DFT results

Formula, Symmetry, Case, Functional, Result
calcite-type scandium orthoborate, -, electron carriers, r2SCAN + spin-orbit coupling, 900 K Seebeck coefficient when doped to 1e+18 carriers per cubic centimeter -792 μV/K; 900 K Seebeck coefficient when doped to 1e+19 carriers per cubic centimeter -593 μV/K; 900 K Seebeck coefficient when doped to 1e+20 carriers per cubic centimeter -396 μV/K; 900 K Seebeck coefficient when doped to 1e+21 carriers per cubic centimeter -206 μV/K
Sr2FeReO6, C2/m, -, r2SCAN+U, percent expansion of the a axis for 1% volume expansion 0.28; relative change in lattice constant b (%) for a volume expansion of 1% 0.33; percent c-axis strain at 1% volumetric strain 0.32
Sr2Mn3(HPO4)2(PO4)2, P21/c, -, r2SCAN+U, "constant-volume specific heat (Cv, 298 K) 0.602 J/g·K"
MgSO4, Cmcm, -, r2SCAN, slope of the VB edge energy vs. temperature at room temperature in a fixed cell 0.50 meV/K; fixed-lattice zero-point renormalisation of the valence band edge 454 meV; fixed-lattice ΔE_VBM(300 K) 530 meV